{"formula": "Zr2Nb6C3N5", "sg": "P3m1, no. 156", "case": "-3% biaxial strain in the (0001) plane", "xc": "PBE", "remark": "doubtful", "ΔE vs. the undeformed cell [meV/atom]": 35.10}
{"formula": "WMoSe2Te2", "sg": "P-6m2, no. 187", "case": "+0.75% biaxial strain in the (0001) plane", "xc": "PBE+D3(BJ)", "ΔE vs. the undeformed cell [meV/atom]": 1.368, "average of the two in-plane principal stresses (tension taken as positive) [GPa]": 1.399}
{"formula": "Sn2Ge5Si5", "sg": "P3m1, no. 156", "case": "+3% uniaxial strain along [11-20]", "xc": "LDA", "ΔE vs. the undeformed cell [meV/atom]": 7.180, "uniaxial stress σ (positive in tension) [GPa]": 3.484}
{"formula": "In2Si2O7", "sg": "C2/m", "case": "+2.25% biaxial strain in the (100) plane, other dimensions held", "xc": "PET-OMAD-S (machine-learned potential)", "ΔE vs. the undeformed cell [meV/atom]": 12.45, "average of the two in-plane principal stresses (tension taken as positive) [GPa]": 7.030}
{"formula": "InCuGa2O4", "sg": "P-6m2, no. 187", "case": "+0.8% biaxial strain in the (10-10) plane", "xc": "MACE-MPA-0+D3(BJ) (machine-learned potential)", "ΔE vs. the undeformed cell [meV/atom]": 1.449, "average of the two in-plane principal stresses (tension taken as positive) [GPa]": 2.347}
{"formula": "Ta2W2Se5Te3", "sg": "P3m1, no. 156", "case": "-2.25% biaxial strain in the (0001) plane, other dimensions held", "xc": "PBE+D3(BJ)", "ΔE vs. the undeformed cell [meV/atom]": 9.780, "average of the two in-plane principal stresses (tension taken as positive) [GPa]": -3.598}
{"formula": "VCoSi", "sg": "F-43m", "case": "+3% uniaxial strain along [001]", "xc": "PBE", "ΔE vs. the undeformed cell [meV/atom]": 8.473, "uniaxial stress σ (positive in tension) [GPa]": 6.795}
{"formula": "Li2Ag3In3", "sg": "Cm", "case": "-1.5% biaxial strain in the (001) plane", "xc": "PET-OMAD-S (machine-learned potential)", "ΔE vs. the undeformed cell [meV/atom]": 3.072, "average of the two in-plane principal stresses (tension taken as positive) [GPa]": -1.871}
{"formula": "CdSnO3", "sg": "C2/m", "case": "+2.4% biaxial strain in the (100) plane, other dimensions held", "xc": "MACE-MPA-0 (machine-learned potential)", "ΔE vs. the undeformed cell [meV/atom]": 7.936, "average of the two in-plane principal stresses (tension taken as positive) [GPa]": 3.415}
{"formula": "GeSiO4", "sg": "C2, no. 5", "case": "-0.5% uniaxial strain along [001]", "xc": "PET-OMat-S (machine-learned potential)", "ΔE vs. the undeformed cell [meV/atom]": 0.096, "uniaxial stress σ (positive in tension) [GPa]": -0.387}
{"formula": "Ga2Al2GeO8", "sg": "C2/m, no. 12", "case": "+2.4% uniaxial strain along [001], other dimensions held", "xc": "MACE-MPA-0+D3(BJ) (machine-learned potential)", "ΔE vs. the undeformed cell [meV/atom]": 5.519, "uniaxial stress σ (positive in tension) [GPa]": 6.758}
{"formula": "GeSnS3Se", "sg": "P3m1, no. 156", "case": "-4.5% biaxial strain in the (0001) plane, other dimensions held", "xc": "LDA", "ΔE vs. the undeformed cell [meV/atom]": 52.01, "average of the two in-plane principal stresses (tension taken as positive) [GPa]": -9.636}